Computed values

TS for gas-phase protolytic ligand exchange between AlH(CH<sub>3</sub>)<sub>2</sub> and HN(CH<sub>3</sub>)<sub>2</sub> forming Al(N(CH<sub>3</sub>)<sub>2</sub>)(CH<sub>3</sub>)<sub>2</sub> with release of H<sub>2</sub>, singlet path | ωB97X-D3(BJ) | H–H distance of the bond being formed: 0.99 Å | Mayer bond order (MBO) of the H–H bond being formed: 0.50
free-standing wurtzite (P6_3mc) GaN(0001) slab with 6 cation layers, 2×2 cell, with 2 × (Cl⁻ added on the positive face and H⁺ added on the negative face) per 35 Å² cell | r2SCAN+rVV10 (remark: not checked against measurements; includes the effect of the field from its faces' net charge) | half the slab's total excess 2D stress along the 6.37 Å lattice vector (tensile positive): -2.26 N/m | half the slab's total excess 2D stress perpendicular to the 6.37 Å lattice vector (tensile positive): -2.21 N/m | excess shear stress per face along the 6.37 Å cell edge (absolute value): 0.00 N/m
a-InZnO (In:Zn = 5:1), O atom (neighbours In at 2.05 Å (which has 5 O), In at 2.08 Å (5 O), In at 2.09 Å (5 O)), defect-free, quenched sample 4, 1 eV broadening, energy scale calibrated to ZnO's measured peak | r2SCAN with a full core hole (remark: such values missed their lab check; a learned potential made the glass) | X-ray absorption onset E<sub>onset</sub> at the O K edge (0.25 Mb criterion): 531.53 eV | O K-edge absorption centroid position in the 528–548 eV window: 538.21 eV | energy position of peak 1 of 2 in the O K-edge X-ray absorption near-edge structure: 532.9 eV | energy of the 2nd of 2 maxima in the oxygen K-edge X-ray absorption spectrum: 535.9 eV
a-GaZnO (Ga:Zn = 1:1), interstitial H (charge 0; as H on metal; nearest metals Zn at 1.8 Å, Zn at 1.9 Å, Zn at 2.2 Å, Zn at 2.6 Å and Zn at 2.8 Å) | DFT-HSE06 (remark: not checked against measurements; a learned potential made the glass; the structure isn't a minimum in HSE06) | energy relative to the average of the two neighboring charge states, positive if this configuration is never stable, with only the hydride counted at -1: 2.27 eV
the gas-phase protolysis TiHF3 + H2 → TiH2F2 + HF | CCSD(T)//ωB97X-D3(BJ) (remark: the same calculation in ωB97M-V missed its lab check on transition metals' reaction enthalpies) | reaction enthalpy ΔH<sub>r</sub> (298 K): 204.9 kJ mol⁻¹
cubic gallium phosphide, niobium substituting for gallium, charge +2, atom: P with 1 Nb at 2.39 Å and 3 Ga at 2.43 Å, 2.4 Å from the defect | PBEsol ΔSCF on r2SCAN geometries (remark: such values missed their lab check, which had only other elements; one k-point can split like atoms by about 0.3 eV; less sure, as charge may have moved towards the hole) | change in phosphorus 2p binding energy from its perfect-crystal value: 0.55 eV
hydroxylated anatase TiO2(001), with 4.7 terminal OH per nm², surface Ti atom (bonded to 5 O, and to O of the adsorbate; 1.6 Å below the adsorbate-free surface's top heavy atom) beside the adsorbed product of the step O-Ti(NMe2)3* + O3 → O-Ti(NMe2)2(NMeCH2-OOOH)* (earlier: Ti(NMe2)4 binds at O-H and loses NMe2 as HNMe2), coverage 0.78 per nm² | HSE06 ΔSCF on r2SCAN+rVV10 geometries (remark: its lab check passed, but had no case like this; the real surface's full reconstruction is left out; the product may have lower forms; less sure, as electrons probably drifted into a level that the hole pulls down; less sure for a transition metal in a compound) | Ti 2p3/2 CLS relative to the substrate component: -0.08 eV
amorphous In-Ga oxide (In:Ga = 1:1), In atom (neighbours O at 2.05, 2.06, 2.10, 2.27 and 2.30 Å; nearest metal Ga at 2.90 Å; 3.81 Å from the defect) at an O vacancy (charge +1; the missing O was bonded to 1 In and 2 Ga; nearest metals Ga at 1.6 Å, In at 2.1 Å, Ga at 2.8 Å, In at 3.4 Å and Ga at 3.5 Å) | DFT-r2SCAN (remark: not checked against measurements; a learned potential made the glass; this method's Ga and In couplings were 30 to 70% too small in two measured radicals; the isotropic part lacks core polarization) | ¹¹⁵In isotropic hyperfine coupling constant: 110 MHz | principal hyperfine parameter A<sub>ii</sub> of ¹¹⁵In (smallest in magnitude): 108 MHz | second-strongest principal hyperfine coupling to the indium-115 nucleus: 109 MHz | ¹¹⁵In hyperfine interaction along the principal axis of strongest coupling: 114 MHz